Simulation summary

We ran DFT-r2SCAN on Ag1 In1 O7 P2 (P21/c, #14) and found that its bulk over shear modulus is 2.32, its longitudinal sound speed is 5.19 km/s, its transverse sound speed is 2.71 km/s, its mean sound speed is 3.03 km/s, its Debye temperature is 385 K and its minimum lattice thermal conductivity is 1.1 W/(m K). We ran r²SCAN+rVV10 on In3AsSe2S (Pmn21) and found that its bulk over shear modulus is 2.10, its longitudinal sound speed is 3.15 km/s, its transverse sound speed is 1.70 km/s, its mean sound speed is 1.90 km/s, its Debye temperature is 185 K and its minimum lattice thermal conductivity is 0.39 W/(m K). We ran DFT-r2SCAN on Nd2Ni2In (P4/mbm) (remark: metallic, and in good metals electrons carry most of the heat) and found that its bulk over shear modulus is 2.34, its longitudinal sound speed is 3.87 km/s, its transverse sound speed is 2.02 km/s, its mean sound speed is 2.26 km/s, its Debye temperature is 242 K and its minimum lattice thermal conductivity is 0.57 W/(m K). We ran DFT-r2SCAN on NbPtGe (Pnma) (remark: metallic, and in good metals electrons carry most of the heat) and found that its bulk over shear modulus is 3.57, its longitudinal sound speed is 4.74 km/s, its transverse sound speed is 2.14 km/s, its mean sound speed is 2.41 km/s, its Debye temperature is 285 K and its minimum lattice thermal conductivity is 0.79 W/(m K). We ran DFT-r2SCAN on Ba6 In2 O1 (Fm-3m, #225) (remark: metallic, and in good metals electrons carry most of the heat) and found that its bulk over shear modulus is 1.95, its longitudinal sound speed is 2.68 km/s, its transverse sound speed is 1.48 km/s, its mean sound speed is 1.65 km/s, its Debye temperature is 144 K and its minimum lattice thermal conductivity is 0.27 W/(m K). When Fe1 Hf2 P1 (P21/m, #11) is calculated with DFT-r2SCAN (remark: metallic, and in good metals electrons carry most of the heat), the bulk over shear modulus is 1.70, the longitudinal sound speed is 4.98 km/s, the transverse sound speed is 2.86 km/s, the mean sound speed is 3.17 km/s, the Debye temperature is 371 K and the minimum lattice thermal conductivity is 0.92 W/(m K). When Sc3PtAl3Si2 (P-62m) is calculated with DFT-r2SCAN (remark: metallic, and in good metals electrons carry most of the heat), the bulk over shear modulus is 1.49, the longitudinal sound speed is 6.70 km/s, the transverse sound speed is 3.99 km/s, the mean sound speed is 4.42 km/s, the Debye temperature is 510 K and the minimum lattice thermal conductivity is 1.2 W/(m K). When Ca3 O6 Rh1 Sc1 (R-3c, #167) is calculated with DFT-r2SCAN, the bulk over shear modulus is 1.99, the longitudinal sound speed is 7.01 km/s, the transverse sound speed is 3.84 km/s, the mean sound speed is 4.29 km/s, the Debye temperature is 556 K and the minimum lattice thermal conductivity is 1.6 W/(m K). When C13H11ClCuN3 (Cmc21, #36) is calculated with r²SCAN+rVV10, the bulk over shear modulus is 2.52, the longitudinal sound speed is 3.56 km/s, the transverse sound speed is 1.81 km/s, the mean sound speed is 2.03 km/s, the Debye temperature is 283 K and the minimum lattice thermal conductivity is 0.87 W/(m K). We ran DFT-r2SCAN on Ca1 Ga6 La2 (P6/mmm, #191) (remark: metallic, and in good metals electrons carry most of the heat) and found that its bulk over shear modulus is 1.30, its longitudinal sound speed is 4.82 km/s, its transverse sound speed is 2.97 km/s, its mean sound speed is 3.28 km/s, its Debye temperature is 340 K and its minimum lattice thermal conductivity is 0.73 W/(m K). When Ge1 Mg2 Pt2 (C2/c, #15) is calculated with DFT-r2SCAN (remark: metallic, and in good metals electrons carry most of the heat), the bulk over shear modulus is 2.73, the longitudinal sound speed is 3.86 km/s, the transverse sound speed is 1.92 km/s, the mean sound speed is 2.15 km/s, the Debye temperature is 247 K and the minimum lattice thermal conductivity is 0.64 W/(m K). We ran DFT-r2SCAN on Ca2HfTaP4 (P2/m) (remark: metallic, and in good metals electrons carry most of the heat) and found that its bulk over shear modulus is 1.45, its longitudinal sound speed is 5.63 km/s, its transverse sound speed is 3.38 km/s, its mean sound speed is 3.74 km/s, its Debye temperature is 410 K and its minimum lattice thermal conductivity is 0.94 W/(m K). We ran DFT-r2SCAN on Cs2 O7 U2 (C2/m, #12) and found that its bulk over shear modulus is 2.53, its longitudinal sound speed is 3.57 km/s, its transverse sound speed is 1.82 km/s, its mean sound speed is 2.03 km/s, its Debye temperature is 224 K and its minimum lattice thermal conductivity is 0.55 W/(m K). We ran DFT-r2SCAN on Ag1 Ga1 Se4 Zn2 (Pm, #6) and found that its bulk over shear modulus is 2.78, its longitudinal sound speed is 3.95 km/s, its transverse sound speed is 1.95 km/s, its mean sound speed is 2.19 km/s, its Debye temperature is 226 K and its minimum lattice thermal conductivity is 0.53 W/(m K). We ran r²SCAN+rVV10 on Co2 Pd1 Te6 (P-31m, #162) (remark: metallic, and in good metals electrons carry most of the heat) and found that its bulk over shear modulus is 2.40, its longitudinal sound speed is 3.37 km/s, its transverse sound speed is 1.74 km/s, its mean sound speed is 1.95 km/s, its Debye temperature is 204 K and its minimum lattice thermal conductivity is 0.47 W/(m K). We ran r²SCAN+U+rVV10 on Br4 Fe1 Tl1 (Pnna, #52) and found that its bulk over shear modulus is 2.47, its longitudinal sound speed is 2.20 km/s, its transverse sound speed is 1.13 km/s, its mean sound speed is 1.26 km/s, its Debye temperature is 118 K and its minimum lattice thermal conductivity is 0.24 W/(m K).